Calculated properties

Q: What does r2SCAN give for a Ga atom (neighbours O at 1.81, 1.86 and 1.88 Å; H at 1.58 Å; nearest metal Ga at 3.17 Å; 1.58 Å from the defect) at an O vacancy holding one H (charge +1; as H on metal; the missing O was bonded to 1 In, 1 Ga and 1 Zn; nearest metals Ga at 1.8 Å, Zn at 2.1 Å, In at 2.4 Å, Zn at 3.0 Å and Ga at 3.5 Å) in amorphous-phase InGaZnO₄ (remark: not checked against measurements; a learned potential made the glass; includes a lasting rearrangement of the glass; without the cell's charged background, about 0.2 eV higher per unit of positive charge; with the core hole its sign may differ)?
A: The initial-state contribution to the Ga 1s binding energy shift from the average over Ga atoms in the defect-free film is 0.46 eV and the Ga 1s binding energy shift without final-state effects, relative to the same atom in the absence of the defect is 0.37 eV.